Computed values

We ran transition-state theory on ωB97M-V//r²SCAN+rVV10 on the reaction CH3* + H* → CH4(g) (recombinative desorption) at the two atoms of one dimer (Ge-CH3 and Ge-H) on 2×1-reconstructed Si(001), otherwise H-terminated (2.36 nm² surface cell) (remark: r2SCAN+rVV10 missed its lab check on barriers) and found that its log10(k/s⁻¹) at 400 °C is -7.0, its log10(k/s⁻¹) at 600 °C is -2.3, its log10(k/s⁻¹) at 800 °C is 0.7 and its log10(k/s⁻¹) at 1000 °C is 2.7. We ran transition-state theory on HSE06-D3(BJ)//r²SCAN+rVV10 on the etch step (*NH)(*O)SiF2 + HF(g) + HF(g) → (*O)SiF3···*NH2 + HF(g) (HF adding across the Si-N back bond, with a second HF as the proton's relay; once the site has reacted with 1 HF) on Si$_{2}$N$_{2}$O (amorphous, surface groups per nm²: 1.7 NH$_{2}$, 3.4 OH, 3.4 NH) (on the Si atom with Si–F (1.58, 1.60 Å), Si–O (1.62 Å) and Si–N (1.68 Å) bonds in the starting structure, 1.18 nm² per cell) (remark: r2SCAN+rVV10 missed its lab check on barriers; a higher saddle may lie on the way; its edge-sharing tetrahedra may be unusually reactive; one patch of a glass that a learned potential made; one site of one small amorphous model; the surface is metastable, as it has a lower form) and found that its log10 of the rate constant in s⁻¹ for reaction from the adsorbed state at 25 °C is -5.6, its log10 of the rate constant in s⁻¹ for reaction from the adsorbed state at 250 °C is 1.7 and its log10 of the rate constant in s⁻¹ for reaction from the adsorbed state at 600 °C is 5.5. When the reaction HfCl3* → HfCl2* + Cl* (further dissociation; following HfCl4 → HfCl3* + Cl*; the grafted Hf is bonded to one N of the surface) on unpassivated TiN(100) surface (1.16 nm² surface cell) is calculated with transition-state theory on rev-vdW-DF2//r²SCAN+rVV10 (remark: not checked against measurements; a lower path may exist; its electronic state is in doubt), the log10(k/s⁻¹) at 100 °C is -2.5, the log10(k/s⁻¹) at 200 °C is 0.6, the log10(k/s⁻¹) at 300 °C is 2.7 and the log10(k/s⁻¹) at 400 °C is 4.1. When the etch step (*Si)Si(OH)3 + H2O(g) + H2O(g) → *SiH + H2O(g) + Si(OH)4(g) (H2O breaking the last Si-Si back bond, with a second H2O as the proton's relay; once the site has reacted with 2 H2O) on H-terminated Si(111) (one H per surface Si atom) (1.15 nm² surface cell) is calculated with transition-state theory on HSE06-D3(BJ)//r²SCAN+rVV10 with a ωB97M-V cluster correction (remark: r2SCAN+rVV10 missed its lab check on barriers), the log10 of the rate constant of crossing the barrier in s⁻¹ (from an intermediate, 25 °C) is -11.9, the log10 of the rate constant of crossing the barrier in s⁻¹ (from an intermediate, 250 °C) is -2.2 and the log10 of the rate constant of crossing the barrier in s⁻¹ (from an intermediate, 600 °C) is 3.0.